First-principles data

asymmetric 45.0° tilt grain boundary about [110], (-2 2 7)/(-5 5 3) in bcc Mo by r2SCAN -> radius of the largest interstitial hole, to the nearest nucleus 2.16 Å
Cu (fcc) Σ=3 asymmetric tilt boundary, GB planes (11-1)/(-1-15), rotation axis [1-10] by r2SCAN (remark: a lower structure may exist) -> radius of the largest interstitial hole, to the nearest nucleus 1.90 Å